First-principles data

B3LYP-D4/C-PCM gives the first transition state in the aqueous oxidation of the Si-Si bond of SiH(SiH3)F-SiH3 (a cluster model of silicon) by H2O2 (3 further explicit waters, etchant at 1 mol/L, multistep oxidation; at this point: Si-O forms and H transfer) a Si–Si(leaving group) distance of 2.354 Å, a magnitude of the unstable-mode frequency of 308 cm^-1, a Si-O distance (forming bond) of 1.989 Å and a ∠(forming bond, bond to LG) of 90 degrees.
B3LYP-D4/C-PCM gives the first transition state in the aqueous cleavage of the Si-Si bond of Si(OH)-Si under the dimer of a nine-atom cage cut from Si(100) and capped with H (a cluster model of silicon) by HF2⁻ (3 further explicit waters, etchant at 1 mol/L, associative path; at this point: Si-F forms and 2 H transfers) a Si–Si(leaving group) distance of 2.356 Å, a magnitude of the unstable-mode frequency of 130 cm^-1, a Si-F distance (forming bond) of 2.163 Å and a ∠(forming bond, bond to LG) of 82 degrees.